Computed values

compound; space group; case; method; computed band gap [eV]
Sr3ZrTi2O9; P4/mmm, no. 123; with the lattice vectors of Ba3ZrTi2O9; PBE0; 3.77